Computed values

When gaseous SnH2I2 (name: dihydridodiiodotin) is calculated with ωB97M-V//ωB97X-D3(BJ), the I 5p share of the extra electron's orbital in the relaxed anion is 41 %, the Sn 5p share of the extra electron's orbital in the relaxed anion is 31 %, the Sn 5s share of the extra electron's orbital in the relaxed anion is 20 %, the H 1s share of the extra electron's orbital in the relaxed anion is 4 % and the root-mean-square radius of the extra electron's orbital in the relaxed anion is 2.6 Å. We ran ωB97M-V//ωB97X-D3(BJ) on gaseous SiClI3 (name: chlorotriiodosilane) and found that its I 5p share of the extra electron's orbital in the relaxed anion is 53 %, its Si 3s share of the extra electron's orbital in the relaxed anion is 28 %, its Si 3p share of the extra electron's orbital in the relaxed anion is 12 % and its root-mean-square radius of the extra electron's orbital in the relaxed anion is 2.7 Å.